DFT results

Q: What does optB88-vdW give for Mo2CoAg intermetallic [Pmm2, orthorhombic]?
A: The calculated bandgap is 0.00 eV.

Q: What does LDA+SOC give for TiFeBC [P4/nmm, tetragonal] (remark: not the ground state)?
A: The calculated bandgap is 0.00 eV.

Task: estimate the HSE03 result for Ca2TiO4 (calcium titanium oxide) [I4/mmm, tetragonal].
Answer: calculated bandgap 3.20 eV

Q: What does hybrid DFT (HSE06) give for Sc4Ag4Te7Se [R3m] (on the lattice of Sc4In4Te7Se)?
A: The calculated bandgap is 0.97 eV.

Task: estimate the HSE12s result for CrB-type ScSi [Cmcm] (+3% biaxial strain in the (100) plane, other dimensions held).
Answer: calculated bandgap 0.00 eV
As measured, unstrained ScSi (Cmcm) has a band gap of 0 eV (metallic, no gap).

Task: estimate the DFT (LDA) result for Ca4Mn3Zn intermetallic [Pmm2, orthorhombic] (at 4.5 gigapascals).
Answer: calculated bandgap 0.00 eV

Q: What does TASK give for LaAlHfO5 (lanthanum aluminum hafnium oxide) [C2/c, monoclinic]?
A: The calculated bandgap is 5.27 eV.

Q: What does DFT (LDA) give for Sn2As2Se5 [P3m1]?
A: The calculated bandgap is 0.00 eV.

Q: What does WC give for SrHg4Ge3 [P4/mmm]?
A: The calculated bandgap is 0.00 eV.

Task: estimate the HSEsol result for CsHgN3O6 [R3].
Answer: calculated bandgap 2.40 eV

Q: What does hybrid DFT (HSE06) give for Mg6Rh2Pt intermetallic [P-3m1, trigonal] (ε_biax = +2% in the (0001) plane)?
A: The calculated bandgap is 0.00 eV.

Q: What does CAM-B3LYP give for Na3SeO4F [I4/mcm, tetragonal]?
A: The calculated bandgap is 8.80 eV.

Q: What does SCAN+rVV10 give for Fe3Al2B2 (iron aluminum boride) [Cmmm, orthorhombic]?
A: The calculated bandgap is 0.00 eV.

Q: What does DFT (r2SCAN) give for MnFe2Ni [P4/mmm] (+0.8% biaxial strain in the (001) plane)?
A: The calculated bandgap is 0.00 eV.

Q: What does hybrid DFT (HSE06) give for CaRu2BGe2 [P4/mmm]?
A: The calculated bandgap is 0.00 eV.

Q: What does rev-vdW-DF2 give for CaAu2GeS2Se2 [C2] (+2.4% biaxial strain in the (100) plane, other dimensions held)?
A: The calculated bandgap is 0.97 eV.

Q: What does DD-RSH-CAM+SOC give for GeO2 [C2/m, monoclinic]?
A: The calculated bandgap is 9.44 eV.
Measurements on GeO2 (rutile, P42/mnm) find a band gap of 4.6 eV.

Task: estimate the DFT (LDA) result for Al4BAs4Sb [R3m].
Answer: calculated bandgap 0.00 eV

Task: estimate the HLE17 result for trirutile CuTa2O6.
Answer: calculated bandgap 0.19 eV
Measurements on CuTa2O6 (phase not stated) find a band gap of 2.4 eV (approximate).

Q: What does rev-vdW-DF2 give for TiO2 (titanium oxide) [Fd-3m, cubic]?
A: The calculated bandgap is 3.21 eV.
In experiments on TiO2 (phase not stated), the band gap is 3.0 eV (298 K).

Q: What does RS-DDH give for Li2TaNbO6 (lithium tantalum niobium oxide) [R3, rhombohedral]?
A: The calculated bandgap is 5.53 eV.

Task: estimate the CAM-B3LYP result for C3H3N7O3 [P-1, triclinic] (ε_biax = -1.6% in the (100) plane).
Answer: calculated bandgap 7.45 eV

Task: estimate the SCAN result for HgPb4Se4Te [I4mm, tetragonal].
Answer: calculated bandgap 0.00 eV

Task: estimate the DFT (LDA) result for Ca3Ga4Si2 [C2/m].
Answer: calculated bandgap 0.00 eV